[r2SCAN+rVV10] ordered GeSe0.25S0.75 (space group P-1), substitutional Ta on the Ge site, an ordered alloy, on the 2i site with 3 S neighbours at a mean 2.44 Å (remark: this charge state isn't settled): tantalum Bader net charge at a total defect charge of 0 = 1.47 e, tantalum Bader net charge at a total defect charge of -1 = 1.45 e